First-principles data

Crystal & Symmetry & Method & Result & observed \\
\hline
CsNd2CuSe3S & Cmcm & HSE06 & ρ 5.49 g/cc; E_compound − E_competing phases 23 meV atom⁻¹ & - \\
Ba2VF6 & P21/c & r2SCAN+U & ρ 4.74 g/cc; E_compound − E_competing phases 37 meV atom⁻¹ & - \\
Zr3Pb2C2 & P-3m1 & r²SCAN & ρ 8.91 g/cc; E_coh 6.12 eV atom⁻¹; DOS at the Fermi level 0.337 per eV per atom & - \\
K5LiIn2NHS5 & Cc & r2SCAN+rVV10 & ρ 2.67 g/cc; E_compound − E_competing phases 65 meV atom⁻¹; E_coh 3.33 eV atom⁻¹ & - \\
K2Sn3O7 & P-1 & r2SCAN+rVV10 & ρ 4.75 g/cc; E_compound − E_competing phases 55 meV atom⁻¹; E_coh 4.59 eV atom⁻¹ & - \\
LaBi7Se12 & P21/m & r2SCAN+rVV10 & ρ 7.51 g/cc; E_compound − E_competing phases 22 meV atom⁻¹; E_coh 3.38 eV atom⁻¹ & - \\
Ti2Te3 & Cm & GGA-PBEsol & ρ 6.67 g/cc; E_compound − E_competing phases 16 meV atom⁻¹; DOS at the Fermi level 0.67 per eV per atom & - \\
TaNi4IrAuTe2 & C2/m & r²SCAN & ρ 11.80 g/cc; E_compound − E_competing phases 65 meV atom⁻¹; E_coh 4.87 eV atom⁻¹; DOS at the Fermi level 0.36 per eV per atom & - \\
BaRuO4 & P21/c & r²SCAN & ρ 4.85 g/cc; E_compound − E_competing phases 2 meV atom⁻¹; E_coh 5.09 eV atom⁻¹ & - \\
Ta2ReCoAl2 & C2/m & r²SCAN & ρ 12.31 g/cc; E_compound − E_competing phases 129 meV atom⁻¹; E_coh 6.24 eV atom⁻¹; DOS at the Fermi level 0.66 per eV per atom & - \\
Y2MoO6 & C2/c & r²SCAN & ρ 5.35 g/cc; E_compound − E_competing phases -42 meV atom⁻¹; E_coh 6.64 eV atom⁻¹ & - \\
W2Te2SeS & P-1 & r2SCAN+rVV10 & ρ 8.74 g/cc; E_coh 5.01 eV atom⁻¹; DOS at the Fermi level 0.294 per eV per atom & - \\
orthorhombic YF3 & Pnma & r²SCAN & ρ 5.06 g/cc; E_compound − E_competing phases -1051 meV atom⁻¹; E_coh 6.18 eV atom⁻¹ & density = 5.07 g/cm³, cohesive energy = 6.14 eV per atom (heats of formation) \\
GaSiSe & R-3m & vdW-DF-cx & ρ 4.22 g/cc; E_compound − E_competing phases 7 meV atom⁻¹ & - \\
MgCuAl2 & Cmcm & r²SCAN & ρ 3.64 g/cc; E_compound − E_competing phases -27 meV atom⁻¹; E_coh 3.39 eV atom⁻¹; DOS at the Fermi level 0.27 per eV per atom & - \\
Sc2BiSe & R-3m & r²SCAN & ρ 6.66 g/cc; E_compound − E_competing phases 53 meV atom⁻¹; E_coh 4.51 eV atom⁻¹; DOS at the Fermi level 0.52 per eV per atom & - \\
Cs2TeF4 & P4/mmm & r2SCAN+rVV10 & ρ 4.33 g/cc; E_coh 3.54 eV atom⁻¹ & - \\
KTi2Si4O12 & C2/m & r²SCAN & ρ 3.07 g/cc; E_compound − E_competing phases 10 meV atom⁻¹; E_coh 6.35 eV atom⁻¹ & - \\
Ca7Ag24ZnF48 & Cmm2 & r²SCAN & ρ 5.18 g/cc; E_compound − E_competing phases 63 meV atom⁻¹; E_coh 3.61 eV atom⁻¹ & - \\
Bi2MgO4 & P21/c & r2SCAN+rVV10 & ρ 7.82 g/cc; E_compound − E_competing phases 18 meV atom⁻¹; E_coh 4.42 eV atom⁻¹ & - \\
Hf4Ge2SbTe & Amm2 & r²SCAN & ρ 10.87 g/cc; E_coh 5.41 eV atom⁻¹; DOS at the Fermi level 0.374 per eV per atom & - \\
Rb2CaHfO4 & Pbcm & r2SCAN+rVV10 & ρ 5.98 g/cc; E_compound − E_competing phases -4 meV atom⁻¹; E_coh 5.63 eV atom⁻¹ & - \\
CaReO4 & Cmcm & r²SCAN & ρ 6.17 g/cc; E_compound − E_competing phases 0 meV atom⁻¹; E_coh 5.85 eV atom⁻¹; DOS at the Fermi level 0.23 per eV per atom & - \\
Pd4B & P4122 & r²SCAN & ρ 10.65 g/cc; E_compound − E_competing phases 6 meV atom⁻¹; E_coh 4.76 eV atom⁻¹; DOS at the Fermi level 0.32 per eV per atom & - \\